Computed values

Formula  Case  Functional  Remark  E_vac(with adsorbate) − E_vac(without adsorbate) [eV]
Si(100)-(2×1), with one F on each dimer atom  reacted CO2 (inserted into a surface Si-Si bond), coverage 0.85 per nm²  r2SCAN on r2SCAN+rVV10 geometries  other products may be lower  0.30
(2×1)-reconstructed Ge(100) surface with each dimer atom capped by one H  reacted GaMe3 (split into C2H6Ga (on Ge) and CH3 (on Ge)), θ = 0.78 nm⁻²  r2SCAN on r2SCAN+rVV10 geometries  other products may be lower  -0.39